Calculated properties

crystal, space group, case, functional, remark, ΔE_sub [eV]
Hf2 Si1 Zn1, P-1, "Pb_Si center, 1 in 8", PET-OMat-S (machine-learned potential), -, 2.31
CaYIn6, P4/mmm, "Sr substituting for Y, 1 in 4", r²SCAN+SOC, doubtful: it includes the strain energy of another functional's geometry, 0.63
Ba2 Cd1 S3, Pnma, "Sr_Ba center (10-fold site), 1 in 16", PET-OMat-S (machine-learned potential), -, 0.19
Mo2 Ta1, I4/mmm, "Mn_Mo center, 1 in 18", PET-OMat-S (machine-learned potential), -, 0.47
Ti2Ta, P21/m, "Ag substituting for Ti (site 1 of 8), 1 in 32", r²SCAN, "doubtful: the cells may differ in a second way, such as a distortion that only some of them made, so their differences needn't come from the stated change", 0.27
Rb2PtTe2, C2/m, "Li substituting for Pt, 1 in 7", r²SCAN+rVV10, doubtful: it includes the strain energy of another functional's geometry, -0.01
ordered Ba0.75Sr0.25, P-6m2, "Lu_Ba center (next to 12 Ba), 1 in 27", r²SCAN, -, 1.11
Ir1 Ta1, Pmma, "Mo_Ir center (site 2 of 2), 1 in 12", SCAN+rVV10, doubtful: it includes the strain energy of another functional's geometry, 1.60
Ba2 Fe1 O6 W1, Fm-3m, "Bi_Fe center, 1 in 4", optB86b-vdW, doubtful: it includes the strain energy of another functional's geometry, 2.69
Fe9 Mn7, Pm-3m, "Cr_Fe center (next to 8 Fe), 1 in 18", GGA-PBEsol, -, -0.02
Ga4 Pd1 Pt3 Y2, C222, "Zn_Ga center (site 2 of 3), 1 in 12", PET-OMAD-S (machine-learned potential), -, 0.35
C1 Hf1 N1 Ti1, P4mm, "vanadium-for-titanium substitution (next to 5 C and 1 N), 1 in 12", r²SCAN+SOC, doubtful: it includes the strain energy of another functional's geometry, 1.41
Ni3 P4 Ru1 Y2, P-4m2, "S_P center (site 2 of 3), 1 in 16", HSE, -, 0.66
ordered In0.75Al0.25As, Cm, "Fe_Al center (site 2 of 2), 1 in 6", DFT-LDA, doubtful: it includes the strain energy of another functional's geometry, 2.66
TaNbMo6, P4/mmm, "Cr substituting for Nb, 1 in 4", PET-OMat-S (machine-learned potential), -, 0.71
arsenic selenide, -, "Br_Se center (3-fold site) in a sheet, 1 in 27", HSE, doubtful: it includes the strain energy of another functional's geometry, -0.23
infinite-layer CaCuO2, -, "Zr_Ca center, 1 in 8", r²SCAN+D3(BJ)+SOC, doubtful: it includes the strain energy of another functional's geometry, -1.69
Bi2 In1 Sb3 Te9, P3m1, "Ge_Bi center (site 1 of 2), 1 in 6", r²SCAN+rVV10, -, 0.83
Co2 In4 La3, P3, "Zn_In center (next to 3 In and 6 La), 1 in 12", r²SCAN, -, 0.27
Au1 Ga2 Zr1, P4/mmm, "Li_Ga center, 1 in 16", GGA-PBEsol, doubtful, 0.28
rhombohedral LaCuO3, -, "Te_Cu center, 1 in 8", PET-MAD-S 1.6 (machine-learned potential), -, -1.77
TiAl3-type Pd3In, I4/mmm, "Bi_Pd center (site 2 of 2), 1 in 24", GGA-PBEsol, doubtful, 1.07
TiMo2TaS8, P-6m2, "Sb substituting for Mo, 1 in 6", MACE-MPA-0 (machine-learned potential), doubtful: it includes the strain energy of another functional's geometry, 4.85
Ag2AlTe3, Cc, "Sb substituting for Te (site 3 of 3), 1 in 18", r²SCAN+SOC, doubtful: it includes the strain energy of another functional's geometry, 0.93